First-principles data

formula & system & method & shortest Cu-Cu distance from the antisite atom [Å] & shortest Cu-Al distance from the antisite atom [Å] & Bader charge of the Cu antisite atom [e] & Voronoi volume of the Cu antisite atom [Å³] \\
\hline
Cu substituting for Al at the metastable Σ5 (310)[001] symmetric tilt grain boundary in θ-CuAl$_{2}$ & most stable site, one antisite atom per 0.91 nm² & r²SCAN & 2.40 & 2.60 & -0.84 & 12.3 \\